r2SCAN meta-GGA predicts that TaWMo₂As₄ in Pmm2 has an intrinsic resistivity at 300 K of 28.4 uOhm cm.

r2SCAN meta-GGA gives Pd₃Zn in P6̄m2 an intrinsic resistivity at 300 K of 5.3 uOhm cm.

GGA-PBEsol gives YAu4Ag2 in I4/mmm an intrinsic resistivity at 300 K of 23.5 uOhm cm.

r2SCAN meta-GGA gives SrNiGe₃ in I4mm an intrinsic resistivity at 300 K of 20.6 uOhm cm.

GGA-PBEsol predicts that GaSnO₂ in R3̄m has an intrinsic resistivity at 300 K of 7.4 uOhm cm.

r2SCAN meta-GGA gives Mg₄CuAg in P4/mmm an intrinsic resistivity at 300 K of 4.5 uOhm cm.

GGA-PBEsol predicts that Sr2GaGe in Amm2 (on the lattice of Ca2GaGe) (remark: doubtful) has an intrinsic resistivity at 300 K of 109.7 uOhm cm.

r2SCAN meta-GGA gives Ti2NbMo3N6 in R3 (remark: doubtful: differences from other cells or methods may come from unequal k-meshes, smearings or other settings) an intrinsic resistivity at 300 K of 46.7 uOhm cm.